First-principles data

LiOH, neutral Li vacancy in a sheet, 24-atom cell by WC → net spin moment of the cell 1 μB, largest spin moment on one atom 0.215 μB
Al8P4Sb3As (space group No. 160), neutral antimony vacancy defect (Vac_Sb), periodic cell with 32 atoms by hybrid DFT (HSE06) (remark: doubtful) → net spin moment of the cell 0.000 μB, largest spin moment on one atom 0.000 μB